Calculated properties

orthorhombic ScIrAl₂ in Cmcm, (001) facet, 3.5 Å film
functional: r²SCAN+SOC
work function: 3.6 eV

TaRh, (001)-oriented film, about 11 Å thick ({0001} on the underlying hexagonal axes), with Ir for the outermost Rh
functional: mBEEF
work function: 4.6 eV

trigonal TaWMo₂P₄ in P3m1, (112̄0) facet, 8.1 Å film
functional: DFT-HSE06
work function: 4.5 eV

orthorhombic NbNi₄ in Imma, (001) facet, 6.1 Å film
functional: DFT (LDA)
work function: 5.1 eV